Simulation summary

Task: estimate the PW91 result for SiSn (Imm2) (+1.2% biaxial strain in the (001) plane).
Answer: volume 29 Å3/atom